Relaxed structures from a DFT study of the gas-phase protolysis BBr3 + (CH3)2NNH2 → BBr2NHN(CH3)2 + HBr

They can include metastable forms and fragments. Learned potentials proposed many of the starting structures.

A free molecule (1 B, 2 Br, 2 C, 7 H and 2 N atoms, singlet), relaxed in ωB97X-D3(BJ):
14
pbc="F F F"
C -0.386 -1.124 1.089
H -0.99 -1.851 0.529
H -0.881 -0.92 2.049
H 0.612 -1.568 1.294
N -0.298 0.115 0.329
C 0.434 1.16 1.028
H 0.422 2.078 0.424
H -0.062 1.363 1.989
H 1.49 0.877 1.229
N 0.286 -0.128 -0.922
H 1.244 -0.471 -0.902
B -0.353 0.073 -2.135
Br 0.63 -0.318 -3.745
Br -2.147 0.715 -2.255

The reactants' complex (1 B, 3 Br, 2 C, 8 H and 2 N atoms, singlet), relaxed in ωB97X-D3(BJ):
16
pbc="F F F"
Br -2.834 0.302 -0.212
B -1.081 -0.277 -0.983
Br -1.13 -2.238 -1.376
Br -0.632 0.769 -2.613
C 0.158 1.409 0.549
H -0.818 1.736 0.921
H 0.429 1.997 -0.333
H 0.916 1.494 1.337
N 0.067 -0.025 0.154
C 1.415 -0.468 -0.303
H 2.121 -0.303 0.52
H 1.37 -1.53 -0.562
H 1.69 0.113 -1.19
N -0.211 -0.765 1.371
H -0.311 -1.736 1.074
H -1.15 -0.479 1.647
